r2SCAN+rVV10 gives the etch step (*O)2SiF2 + H(g) → (*O)SiHF2 + *O• (H• breaking the Si-O back bond, from the Si side) on amorphous SiO2 with 4.1 × 10¹⁴ F atoms/cm² (Si–F = 1.56/1.58 Å and Si–O = 1.60/1.61 Å for one Si of the site before scission of its 1.60 Å bond, 1.45 nm² supercell) (remark: one edge is a state of the slab's back; one patch of a glass that a learned potential made; one site of one small amorphous model; the surface is metastable, as it has a lower form) a highest occupied level of the slab relative to the vacuum level before reaction of -8.84 eV and a slab LUMO energy vs. vacuum before the reaction step of -2.35 eV.
r2SCAN+rVV10 gives the etch step (*Si)2(*SiF)SnF + HF(g) → (*Si)2SnF2 + *SiHF (HF breaking the Sn-Si dimer bond; Sn in place of the reacting Si atom) on Si(100)-(2×1), with one F on each dimer atom (1.18 nm² cell) (remark: its k-points omit Γ, so the gap may be too wide) a highest occupied level of the slab relative to the vacuum level before reaction of -6.86 eV and a slab LUMO energy vs. vacuum before the reaction step of -5.47 eV.